Computed values

Formula  Space group  Functional  Result  experimental value
FeCo  P2₁/m  r2SCAN  net spin moment 2.35 μB/atom  FeCo (CuZn type, Pm-3m): saturation moment per atom = 2.35 μB (0 K, ordered state)
L11 CoPt  -  r2SCAN  imaginary dielectric function ε_2 (interband only) at 0.5 eV 64; imaginary dielectric function ε_2 (interband only) at 0.75 eV 37; imaginary dielectric function ε_2 (interband only) at 1 eV 31; imaginary dielectric function ε_2 (interband only) at 1.25 eV 38; imaginary dielectric function ε_2 (interband only) at 1.5 eV 39; imaginary dielectric function ε_2 (interband only) at 2 eV 27  -
C₄H₄ON₂S  P1̄  r²SCAN+rVV10  energy above the hull (EAH) 139 meV per atom; energy of cohesion 4.89 eV per atom; ρ 1.70 g/cc  -
Na₃ReO₄(OH)₂  P2₁/m  r2SCAN  nearest-neighbour bond length d(O–H) 0.97 Å; nearest-neighbour bond length d(Re–O) 1.77 Å; nearest-neighbour bond length d(Na–O) 2.25 Å  -